Calculated properties

crystal  symmetry  case  method  remark  energy of substitution [eV]
Ca3SnF2  Cmcm  Ag substituting for Ca (4-fold site), 1 in 12  SevenNet-0 (machine-learned potential)  -  2.00
LuPt$_{2}$Si$_{2}$  P4/nmm  Sc substituting for Lu (Sc$_\text{Lu}$), 1 in 8  r²SCAN  -  0.33
chromium gallium carbide MAX phase  -  Ca substituting for Cr (Ca$_\text{Cr}$), 1 in 16  GGA-PBEsol  doubtful  2.06
Hf3Ge3N8  C2  Si substituting for Ge (site 1 of 2), 1 in 6  PET-OMat-S (machine-learned potential)  -  -1.85
Ba4AgIn  P4/mmm  Pb substituting for Ag, 1 in 4  HSE  -  -1.54
yttrium oxyorthogermanate  C2/c  Si substituting for O (Si$_\text{O}$) (site 5 of 5), 1 in 20  GGA-PBEsol  -  7.12
CaAg$_{2}$Se$_{2}$  P$\bar{3}$m1  Cd substituting for Ag (Cd$_\text{Ag}$), 1 in 12  r²SCAN  -  0.64
Mn$_{6}$IrCo  P$\bar{6}$m2  Pd substituting for Co (Pd$_\text{Co}$), 1 in 6  GGA-PBEsol  -  0.14
MoCoNi2Si5  I-4m2  Re substituting for Mo, 1 in 5  GGA-PBEsol  -  0.65
Pd$_{3}$Tl$_{2}$Se$_{2}$  R$\bar{3}$m  S substituting for Se (S$_\text{Se}$), 1 in 8  r²SCAN  -  -0.10
Nb5Ir7  Pmm2  Cu substituting for Ir (site 5 of 5), 1 in 14  MACE-MPA-0 (machine-learned potential)  -  0.95
A15 triniobium aluminide  Pm$\bar{3}$n  Pd substituting for Al (Pd$_\text{Al}$), 1 in 16  r²SCAN+rVV10  -  -0.15